Simulation summary

DFT-r2SCAN run on amorphous phase of In-Ga-Zn-O with 3:1:1 cation stoichiometry, H on metal at an O vacancy holding two H (charge +2) (remark: such values missed their lab check, which had only other elements; a learned potential made the glass; some sites include a lasting rearrangement of the glass) finished: size of the quadrupole coupling C_Q of ²H (mean over 8 sites) = 0.053 MHz, size of the quadrupole coupling C_Q of ²H (lowest of 8 sites) = 0.030 MHz, size of the quadrupole coupling C_Q of ²H (highest of 8 sites) = 0.072 MHz, scatter (1σ) of the size of the quadrupole coupling C_Q of ²H (over 8 sites) = 0.016 MHz